Computed values

Task: estimate the HSE06 hybrid DFT result for Rh on Ga's site in InGaZnO4 in P2/m (Ga and Zn ordered in rows, charge +1, spin 1/2, about Cs symmetry, nucleus: In with 6 O at 2.16 to 2.23 Å, 4.98 Å from the atom with the most spin, mean of 2 alike) (remark: the isotropic part lacks core polarization).
Answer: principal ¹¹⁵In hyperfine value (smallest in size) 1.75 MHz, principal ¹¹⁵In hyperfine value (middle in size) 1.77 MHz and principal ¹¹⁵In hyperfine value (largest in size) 2.35 MHz